Simulation summary

When YScGe (I4/mmm) is calculated with PET-OMat-S (machine-learned potential), the V/N is 23.4 Å3/atom. When TiSi<sub>3</sub>O<sub>8</sub> (#160) (-3% uniaxial strain along [1-100]) is calculated with DFT (PBEsol), the V/N is 18.6 Å3/atom. When B4N2PAs (Imm2) is calculated with PBE+D3(BJ), the V/N is 12.7 Å3/atom. We ran DFT (r2SCAN) on FeCoPt<sub>2</sub> (#123) (remark: doubtful: it includes the strain energy of another functional's geometry) and found that its formation energy from the elements is -0.24 eV per atom. We ran PET-OMat-S+D3(BJ) (machine-learned potential) on In<sub>3</sub>P<sub>2</sub>As (#8) (-3% biaxial strain in the (001) plane, other dimensions held) and found that its elastic strain energy is 22.58 meV atom⁻¹ and its avg. in-plane stress (+ = tension) is -4.856 GPa. We ran PBE+U on Sr4FeV2O10 (I4/mmm) and found that its maximum local spin moment is 4.240 μB. We ran DFT (LDA) on NbSbCl (P3m1) and found that its DOS near E<sub>F</sub> (about ±0.2 eV) is 0.538 states/eV per atom and its average Fermi velocity is 4.195 10⁵ m/s. When Al<sub>2</sub>PAs (#8) is calculated with PET-OMat-S (machine-learned potential), the formation energy from the elements is -0.55 eV per atom. We ran DFT (PBEsol) on ZrTaCu<sub>2</sub> (#99) (+2% biaxial strain in the (001) plane) and found that its DOS near E<sub>F</sub> (about ±0.4 eV) is 0.928 states/eV per atom, its elastic strain energy is 2.842 meV atom⁻¹ and its avg. in-plane stress (+ = tension) is 1.240 GPa. When BeZn3O4 (Cm) is calculated with DFT (LDA), the computed band gap E<sub>g</sub> is 1.67 eV. We ran DFT (r2SCAN) on ScMn2O4 (Imma) and found that its maximum local spin moment is 4.440 μB. When ScBiAl<sub>2</sub>O<sub>6</sub> (#121) (at 10 GPa) is calculated with RPBE, the computed band gap E<sub>g</sub> is 2.91 eV. When Janus SnSSe (P3m1) is calculated with DFT (PBEsol) (remark: doubtful: it includes the strain energy of another functional's geometry), the formation energy from the elements is -0.38 eV per atom. We ran DFT (LDA) on an atomically thin sheet of PtAsF (+3% uniaxial strain in its plane, at right angles to a shortest lattice vector, other dimensions held) (remark: doubtful) and found that its EA is 4.49 eV. When BiSb<sub>3</sub>Te<sub>6</sub> (#160) is calculated with DFT (LDA) (remark: doubtful: it includes the strain energy of another functional's geometry), the formation energy from the elements is -0.14 eV per atom. When Ba3HfPb2O9 (P4/mmm) is calculated with MACE-MPA-0 (machine-learned potential), the C44 is 57.70 GPa, the ν<sub>VRH</sub> is 0.266, the polycrystalline longitudinal sound velocity is 5.056 km s⁻¹, the speed of sound (shear waves, polycrystal) is 2.855 km s⁻¹ and the θ<sub>D</sub> from elastic constants is 376.2 K.